Si2CO6 in C2 by PBEsol → calculated widest gap near the Fermi level 6.075 eV, calculated gap between filled and empty levels 6.075 eV
GaTlSSe, neutral S on the Se site in a sheet, cell size N_atoms = 36 by SCAN (remark: doubtful) → ionization potential 5.50 eV
CrNaSe2 in R-3m by PBEsol → largest spin moment on one atom 2.967 μB [lab value: ordered moment = 2.36 μB (for Cr, powder neutron diffraction)]
TiGeO4 in Cmmm by PBEsol → shear modulus (Hill average) 122.3 GPa, Young's modulus (Hill average) 311.0 GPa